At the DFT-PBE level, Y₂Al₃BN₆ (space group Cm, no. 8) (at p = 1.5 GPa) shows a longest Al–X distance (X = first-shell neighbor) of 2.011 Å and a ΔV/V0 of -1.331 %.